{"compound": "AlBAs2", "space_group": "R3m", "system": "+1% biaxial strain in the (0001) plane", "method": "DFT-LDA", "E(ε) − E(0) [meV atom⁻¹]": 2.113, "mean in-plane stress (negative in compression) [GPa]": 1.904}
{"compound": "rocksalt TaC", "system": "-1.5% biaxial strain in the (110) plane", "method": "DFT-LDA", "remark": "without LO-TO splitting", "maximum zone-center phonon frequency (no LO-TO splitting) [1/cm]": 626}
{"compound": "chalcostibite CuSbS2", "method": "rSCAN", "theoretical VBM–CBM gap [eV]": 0.95, "experiment": "band gap = 1.5 eV"}
{"compound": "Li2BaP2", "space_group": "I4/mmm", "method": "r2SCAN meta-GGA", "conduction-band effective mass [m_e]": 0.41}
{"compound": "TlMgScI2Br4", "space_group": "C2", "method": "PET-OMAD-S+D3(BJ) (machine-learned potential)", "softest optical mode frequency at q = 0 (negative if unstable) [1/cm]": 23.13}
{"compound": "TaSi2", "space_group": "Cmcm", "system": "on the lattice of HfSi2", "method": "DFT (PBEsol)", "softest optical mode frequency at q = 0 (negative if unstable) [1/cm]": 40.17}
{"compound": "LaAl3", "space_group": "Pm-3m", "method": "WC", "average volume per atom [Å^3/atom]": 21.5}
{"compound": "ordered MgSe0.5S1.5", "space_group": "Pm", "method": "HSE06 hybrid DFT", "theoretical VBM–CBM gap [eV]": 1.67}
{"compound": "Zr-Au-Zn compound ZrAuZn", "space_group": "P63/mmc", "method": "DFT-LDA", "average volume per atom [Å^3/atom]": 16.7}
{"compound": "ordered Zr0.5Ti0.5Te2", "space_group": "P2/m", "system": "-1% uniaxial strain along [001]", "method": "HSE06+D3(BJ)", "theoretical VBM–CBM gap [eV]": 0.00}
{"compound": "K2TaRuO6 (potassium tantalum ruthenium oxide)", "space_group": "Fm-3m", "method": "DFT (PBEsol)", "remark": "doubtful", "softest optical mode frequency at q = 0 (negative if unstable) [1/cm]": 178.2}
{"compound": "CdSn2Se2Te", "space_group": "P3m1", "method": "r2SCAN meta-GGA", "unit-cell parameter a [Å]": 4.288, "c-axis length [Å]": 10.39, "crystal density [g cm⁻³]": 6.375, "nearest-neighbor distance averaged over all atoms [Å]": 2.961, "distance from tin to the closest atom in its first coordination shell [Å]": 2.965, "maximum distance from Sn to its first-shell neighbors [Å]": 3.108}
{"compound": "V-Au compound VAu", "space_group": "P4/nmm", "method": "N12", "electronic density of states near the Fermi level (within about 0.2 eV) [states/eV per atom]": 1.100, "average electron speed at the Fermi level [10⁵ m/s]": 2.855, "maximum atom-resolved spin moment [Bohr magnetons]": 0.000}
{"compound": "RbLiSe (rubidium lithium selenide)", "space_group": "P4/nmm", "method": "PET-OMAD-S (machine-learned potential)", "isotropic shear modulus μ (Hill approximation) [GPa]": 14.48, "E_VRH [GPa]": 35.88, "C11 [GPa]": 46.50, "C12 [GPa]": 10.85, "C13 [GPa]": 14.60, "C33 [GPa]": 33.88}
{"compound": "Ti-Pd compound Ti5Pd", "space_group": "Cmmm", "system": "+3% uniaxial strain along [100], other dimensions held", "method": "MEAM (force field)", "stress along the uniaxial loading direction (positive for tension) [GPa]": 5.766}
{"compound": "YPt2Ga3", "space_group": "P6/mmm", "method": "optB88-vdW", "remark": "doubtful: it includes the strain energy of another functional's geometry", "formation energy per atom [eV/atom]": -0.74}
{"compound": "LuCuSe2 (lutetium copper selenide)", "space_group": "Pnma", "method": "DFT (PBEsol)", "formation energy per atom [eV/atom]": -1.15}
{"compound": "ScTiV2P2 (scandium titanium vanadium phosphide)", "space_group": "I4mm", "method": "DFT (PBEsol)", "electronic density of states near the Fermi level (within about 0.2 eV) [states/eV per atom]": 0.386, "isotropic shear modulus μ (Hill approximation) [GPa]": 98.49, "E_VRH [GPa]": 247.5, "C11 [GPa]": 249.6, "C12 [GPa]": 152.5, "C13 [GPa]": 95.27}
{"compound": "Cs2KZrOF5", "space_group": "I4mm", "method": "evGW0@PBEsol", "theoretical VBM–CBM gap [eV]": 7.83}
{"compound": "Rh-Pt-Al compound Rh2PtAl3", "space_group": "P4/mmm", "method": "r2SCAN meta-GGA", "electronic density of states near the Fermi level (within about 0.4 eV) [states/eV per atom]": 0.403, "maximum phonon frequency at Γ (simulation cell) [1/cm]": 361.6}
{"compound": "SrCa2SSe2", "space_group": "Immm", "method": "QSGW", "theoretical direct band gap [eV]": 4.844}
{"compound": "Ba-Pt-Zn compound BaPtZn", "space_group": "P-6m2", "method": "BLYP", "remark": "without LO-TO splitting", "maximum zone-center phonon frequency (no LO-TO splitting) [1/cm]": 160}
{"compound": "Mo-Pt compound MoPt4", "space_group": "I4/m", "method": "AM05", "electronic density of states near the Fermi level (within about 0.4 eV) [states/eV per atom]": 0.912}
{"compound": "BaTa2O6 (barium tantalum oxide)", "space_group": "P4/mmm", "method": "r2SCAN meta-GGA", "formation energy per atom [eV/atom]": -3.23}